DFT results

[r²SCAN] Cu diffusion along the coherent interface of Al(111) with Ti-terminated TiN(111), matched at 1:1 surface cells, rotated by 0°, TiN strained by -5.6% and -5.6% (remark: this method missed its lab check; an idealized interface): migration barrier of the pair of substitutional Cu and a vacancy on Al sites (along [-101]) = 0.55 eV, migration barrier of the pair of substitutional Cu and a vacancy on Al sites (along [1-21]) = 0.55 eV